compound, symmetry, theory, remark, ΔH_f [eV per atom]
Co4Zr3Ge4, Immm, PBEsol, -, -0.72
InGaPAs, Ima2, PBEsol, -, -0.24
PbMgLi2S4, I-4, mBEEF, doubtful: it includes the strain energy of another functional's geometry, -1.08
Mo3Se4, R-3, PBEsol, -, -0.56
MoMg2O4, C2/c, r2SCAN, -, -2.34
In3Ti5, Cmmm, HSE06, -, -0.14
W5HfTa4, P4/mmm, vdW-DF, doubtful: it includes the strain energy of another functional's geometry, -0.03
Cu2LiMg3, P4/mmm, PBEsol, -, -0.06
NbAuIn, P63/mmc, SCAN, -, -0.15
Nb3Cr2, P4/mmm, PET-OMat-S (machine-learned potential), -, 0.07
Pb2NaCuS2F2, P-4m2, HSE06, doubtful: it includes the strain energy of another functional's geometry, -1.22
FeRe, Pmma, PBEsol, -, -0.08
Co16NiFe, C2/m, HSE06, doubtful: it includes the strain energy of another functional's geometry, -0.19
PbZrSr2O6, P2_1/c, WC, doubtful: it includes the strain energy of another functional's geometry, -2.65
SnTiS2Se2, Cm, rev-vdW-DF2, -, -0.81
AlRuNb4C2, P-6m2, MS1, -, -0.45